DFT results

crystal & space group & case & functional & closest oxygen–carbon distance, charge state 0 [Å] \\
\hline
C & Fd-3m & O_i & DFT-HSE06 & 1.26 \\